Computed values

GGA-PBE predicts that a (11-20) slab of MnNiAl (space group P6_3/mmc, #194) (4.1 Å thick layer) has a magnetic moment of 1.23 μB per atom.
GGA-PBEsol gives a (11-20) slab of CoPd (space group P-6m2, #187) (6.6 Å thick layer) a magnetic moment of 1.10 μB per atom.
GGA-PBE gives a (110) slab of B2 FeCo (4.0 Å thick layer) a magnetic moment of 2.28 μB per atom.
GGA-PBE gives a (0001) slab of Mn3Sn (space group P6_3/mmc, #194) (6.4 Å thick layer) a magnetic moment of 1.55 μB per atom.
r2SCAN+D3(BJ) predicts that a sheet of tolbachite (CuCl2) (space group C2/m) (2 layers) has a magnetic moment of 0.33 μB per atom.
r²SCAN predicts that fcc Co has a magnetic moment of 1.83 μB per atom. When it is measured, the saturation moment per atom is 1.753 μB (fcc, 0 K).
r²SCAN gives a (001) slab of ordered MnSi0.5Ge0.5 (space group P2_1, #4) (4.6 Å thick layer) a magnetic moment of 1.47 μB per atom.
r²SCAN gives a thin (100)-oriented layer of VO2 (~9 Å thick, outermost O replaced by S) a magnetic moment of 0.34 μB per atom.
GGA-PBEsol gives a (110) slab of MnZn (space group Pm-3m, #221) (6.2 Å thick layer) a magnetic moment of 1.67 μB per atom.
GGA-PBE gives a (101) film of PdPt (about 11 Å thick ({111} on the underlying cubic axes), with Rh for the outermost Pd) a magnetic moment of 0.37 μB per atom.
r²SCAN predicts that NiPS3 (space group C2/m, #12) (remark: not the ground state) has a magnetic moment of 0.40 μB per atom.
GGA-PBEsol predicts that a (110) slab of Fe2CoNi (space group P4/mmm, #123) (8.1 Å thick layer) has a magnetic moment of 2.01 μB per atom.
rev-vdW-DF2 predicts that an isolated sheet of Fe2PCl (space group P4mm, #99) (2-layer stack) has a magnetic moment of 1.07 μB per atom.
LDA predicts that Sr2RuSnO6 (space group I4/m) (remark: not the ground state) has a magnetic moment of 0.20 μB per atom.
GGA-PBEsol gives rutile MoO2 a magnetic moment of 0.62 μB per atom.
r2SCAN+rVV10 gives AuH4CoO4 (space group P-1, #2) a magnetic moment of 0.22 μB per atom.
rVV10 gives an isolated sheet of ordered FePS1.5Se1.5 (space group Cm, #8) (2-layer stack) a magnetic moment of 0.76 μB per atom.
LDA predicts that Ti2TaWCo8 (space group P3m1, #156) has a magnetic moment of 0.28 μB per atom.
GGA-PBEsol gives Fe4Co (space group C2/m, #12) a magnetic moment of 2.26 μB per atom.
revPBE predicts that BaSrZrRuO6 (space group F-43m) has a magnetic moment of 0.20 μB per atom.
GGA-PBE gives a (100) slab of CoCu (space group C2/m, #12) (8.2 Å thick layer) a magnetic moment of 0.83 μB per atom.
GGA-PBEsol gives the (10-10) surface of MnFe2 (space group P-3m1) (6.8 Å film) a magnetic moment of 2.01 μB per atom.
GGA-PBEsol gives a (001) slab of Ni2Cu3 (space group C2/m, #12) (15.9 Å thick layer) a magnetic moment of 0.08 μB per atom.
optB88-vdW predicts that a (100) slab of CoPdGe (space group P4/nmm, #129) (3.6 Å thick layer) has a magnetic moment of 0.44 μB per atom.
r²SCAN predicts that PdNi (space group R-3m, #166) has a magnetic moment of 0.57 μB per atom.
GGA-PBE predicts that a (110) slab of FeW3 (space group Fm-3m, #225) (8.7 Å thick layer) has a magnetic moment of 0.46 μB per atom.
GGA-PBEsol gives CuSiO3 (space group Cm, #8) a magnetic moment of 0.14 μB per atom.
GGA-PBEsol predicts that ZnMn2S4 (space group Fd-3m, #227) has a magnetic moment of 0.58 μB per atom.
r²SCAN predicts that Hf2TiNbO8 (space group I-4m2, #119) has a magnetic moment of 0.08 μB per atom.
optB88-vdW gives a (110) slab of TiVGe4 (space group F222, #22) (8.5 Å thick layer) a magnetic moment of 0.15 μB per atom.
GGA-PBE predicts that CsMn2P2 (space group I4/mmm) has a magnetic moment of 0.73 μB per atom.
PBE+D3(BJ) predicts that WReS2Te2 (space group Pm, #6) has a magnetic moment of 0.02 μB per atom.